Calculated properties

We ran DFT-PBEsol on HfGeSi$_{2}$O$_{8}$ (Immm) (remark: without LO-TO splitting) and found that its highest phonon wavenumber at q = 0 (without LO–TO splitting) is 910 cm⁻¹.

We ran PET-OMAD-S (machine-learned potential) on Li$_{2}$LuAlO$_{4}$ (I$\bar{4}$2m) (remark: doubtful: it relaxed to a cell whose proportions differ from the given one's by over 8%; without LO-TO splitting) and found that its highest phonon wavenumber at q = 0 (without LO–TO splitting) is 696 cm⁻¹.

We ran DFT-HSE06 on Y$_{2}$AlSi$_{2}$ (Immm) ((001) biaxial strain, ε = +0.5%) (remark: without LO-TO splitting) and found that its highest phonon wavenumber at q = 0 (without LO–TO splitting) is 374 cm⁻¹.

When ordered Sn$_{0.4}$Ge$_{0.2}$Si$_{0.4}$ (R$\bar{3}$m) ((0001) biaxial strain, ε = +1.6%) is calculated with PET-MAD-S 1.6 (machine-learned potential) (remark: without LO-TO splitting), the highest phonon wavenumber at q = 0 (without LO–TO splitting) is 397 cm⁻¹.

We ran DFT-HSE06 on BaAu2GaGe (I-4m2) (remark: without LO-TO splitting) and found that its highest phonon wavenumber at q = 0 (without LO–TO splitting) is 167 cm⁻¹.

When MgHf$_{2}$Au$_{3}$ (P4/mmm) (P = 10 GPa) is calculated with DFT-PBEsol (remark: without LO-TO splitting), the highest phonon wavenumber at q = 0 (without LO–TO splitting) is 284 cm⁻¹.

When IrNiPb$_{4}$ (P4/mmm) is calculated with PET-OMat-S (machine-learned potential) (remark: without LO-TO splitting), the highest phonon wavenumber at q = 0 (without LO–TO splitting) is 113 cm⁻¹.

We ran PET-OMat-S (machine-learned potential) on HfTi2Ag3 (P4/mmm) (remark: without LO-TO splitting) and found that its highest phonon wavenumber at q = 0 (without LO–TO splitting) is 200 cm⁻¹.